Calculations on an O atom (bonded to 2 In, 1 Ga and 1 Zn at 1.87 to 2.34 Å) in a-InGaZnO4 (cooling rate 3 K/ps) (quenched, defect-free, sample ID 8) with r2SCAN with semicore states (remark: such values missed their lab check; a learned potential made the glass) yield a quadrupole coupling C_Q of ¹⁷O of 2.30 MHz.